DFT results

loss of one Br ligand from Al(N(CH3)2)Br2* to form Al(N(CH3)2)Br* and Br* on Al3Ta(110) with Al termination / rev-vdW-DF2 (remark: this method missed its lab check) / activation energy from the adsorbed reactant: 0.49 eV / ETS relative to the gas-phase reactant: -2.33 eV
loss of one Cl atom from adsorbed SiCl2I2 to the surface, forming SiClI2* and Cl*, on Si-terminated TaSi2(10-12) / r²SCAN+rVV10//rev-vdW-DF2 (remark: the same calculation in rev-vdW-DF2 missed its lab check) / activation energy from the adsorbed reactant: 0.41 eV / ETS relative to the gas-phase reactant: -0.16 eV
the reaction CH4* → CH3* + H* on Mo(110) precovered with 7.1 CH3 per nm², 1.12 nm² cell / r²SCAN+rVV10//rev-vdW-DF2 (remark: the same calculation in rev-vdW-DF2 missed its lab check on clean surfaces' barriers; the layer rearranges into a higher form than its reference, and a lower one may exist) / activation energy from the adsorbed reactant: 1.16 eV / Ea of the reverse step, with the products adsorbed apart as the reference: 1.16 eV / ETS relative to the gas-phase reactant: 1.01 eV / change in transition-state energy from the clean surface, with both energies relative to the gas: 0.52 eV
surface reaction SiH2N(C(CH3)(NCH3))(CH3)(ads) → SiHN(C(CH3)(NCH3))(CH3)(ads) + H(ads) on NiSi(111) (Ni/Si termination) / rev-vdW-DF2 (remark: this method missed its lab check; the barrier may be too low, as DFT didn't follow the whole path) / activation energy from the adsorbed reactant: 0.78 eV
the reaction MoO(HCl)NCl2* → MoONCl2* + HCl* on Mo/N-terminated β-Mo2N(001) / rev-vdW-DF2 (remark: this method missed its lab check; the surface itself rearranges; only an estimate, as no saddle converged) / activation energy from the adsorbed reactant: 2.87 eV
NH3* dissociation to NH2* + H* at the (10-15) surface of ruthenium / RPBE//rev-vdW-DF2 / activation energy from the adsorbed reactant: 0.94 eV / ETS relative to the gas-phase reactant: 0.09 eV
the reaction Al(C2H5)F2* → Al(C2H5)F* + F* on Al-terminated RuAl(100) / optB88-vdW//rev-vdW-DF2 (remark: the same calculation in rev-vdW-DF2 missed its lab check) / activation energy from the adsorbed reactant: 1.03 eV / ETS relative to the gas-phase reactant: -1.55 eV
the reaction ZnCl2* → ZnCl* + Cl* on Ir(111) / optB88-vdW//rev-vdW-DF2 (remark: the same calculation in rev-vdW-DF2 missed its lab check) / activation energy from the adsorbed reactant: 0.13 eV / ETS relative to the gas-phase reactant: -1.63 eV
loss of one H atom from adsorbed CHNH2 to the surface, forming CNH2* and H*, on Al-terminated Al3Ti(110) / optB88-vdW//rev-vdW-DF2 (remark: the same calculation in rev-vdW-DF2 missed its lab check) / activation energy from the adsorbed reactant: 0.63 eV
the reaction SiH3OH* → SiH2OH* + H* on Si-terminated tetragonal WSi2(112) / optB88-vdW//rev-vdW-DF2 (remark: the same calculation in rev-vdW-DF2 missed its lab check) / activation energy from the adsorbed reactant: 0.42 eV / ETS relative to the gas-phase reactant: -0.19 eV
SiF4* → SiF3* + F* on Si-terminated tetragonal MoSi2(112) with 7.3 preadsorbed Si atoms/nm², 1.24 nm² cell / r²SCAN+rVV10//rev-vdW-DF2 (remark: the same calculation in rev-vdW-DF2 missed its lab check on clean surfaces' barriers; the search may have missed a lower arrangement of the layer) / activation energy from the adsorbed reactant: 0.66 eV / ETS relative to the gas-phase reactant: 0.35 eV / change in transition-state energy from the clean surface, with both energies relative to the gas: -0.30 eV
CCHCHCHCCH2CH2CO* dissociation to CCHCHCHCCHCH2CO* + H* at the (111) surface of rhodium / r²SCAN+rVV10//rev-vdW-DF2 (remark: the same calculation in rev-vdW-DF2 missed its lab check; the slab's lower magnetic state isn't used) / activation energy from the adsorbed reactant: 0.64 eV
the reaction SiHN(C(CH3)(NCH3))(CH3)* → Me-amd* + SiH* on Ru/Si-terminated CsCl-type RuSi(110), Me-amd: N,N'-dimethylacetamidinate / RPBE//rev-vdW-DF2 / activation energy from the adsorbed reactant: 0.66 eV
Ir(CH2CHCH2)3* → Ir(CH2CHCH2)2* + CH2CHCH2* on Al/Ir-terminated IrAl(110) / RPBE//rev-vdW-DF2 (remark: only an estimate, as no saddle converged; the reactant is unbound in this method, so this means little) / activation energy from the adsorbed reactant: 0.86 eV
reaction cyclo[CH2CH2CH2CHCHCH]* → chd* + H* on Si-terminated C54-TiSi2(111), chd: 1,3-cyclohexadiene / r²SCAN+rVV10//rev-vdW-DF2 (remark: the same calculation in rev-vdW-DF2 missed its lab check) / activation energy from the adsorbed reactant: 1.03 eV
loss of one H atom from adsorbed CH3NCH2 to the surface, forming CH3NCH* and H*, on Si-terminated CoSi2(111) / optB88-vdW//rev-vdW-DF2 (remark: the same calculation in rev-vdW-DF2 missed its lab check) / activation energy from the adsorbed reactant: 0.84 eV / ETS relative to the gas-phase reactant: -0.63 eV